| crystal | symmetry | system | theory | remark | result |
|---|---|---|---|---|---|
| Hf-Pt-Ga compound Hf₂PtGa₂ | C2/m | (001) face, 8.6 Å thick film | PBEsol | - | calculated bandgap 0.00 eV |
| Cr-Al compound CrAl₄ | I4/m | - | r²SCAN | doubtful: it relaxed to a cell whose proportions differ from the given one's by over 8% | S-wave velocity of the polycrystalline material 4.043 km/s; Debye temperature derived from elastic moduli 541.6 K |
| Ti₃B₃N (001) surface | Cmcm | 4.5 Å thick film | HSE06 | - | DOS near EF (about ±0.2 eV) 0.346 states/eV per atom |
| YSc₂CuAl₃Ge₂ (010) surface | Amm2 | 17.7 Å thick film | r²SCAN | - | average distance from each atom to its closest neighbor 2.638 Å; z_max − z_min of the slab's atomic positions 16.38 Å; minimum interatomic distance 2.509 Å |
| Ta-W-Ru compound Ta₂WRu₉ | P4/mmm | neutral W_Ru (site 1 of 4), periodic cell with 48 atoms | r²SCAN | - | mean outward NN displacement Δr around the defect 0.034 Å; maximum host-atom displacement Δr_max 0.155 Å |
| ordered CoPTe₀.₂₅Se₀.₇₅ | Pc | - | PBEsol | - | electron band mass 1.61 m0 |
| Ca-Pb compound Ca₂Pb | Pnma | (100) face, 7.4 Å thick film | HSE06 | - | EA 2.56 eV |
| Ba-Mg-Ag compound BaMgAg | Pnma | (001) face, 13.5 Å thick film | PBEsol | - | surface formation energy 0.61 J/m² |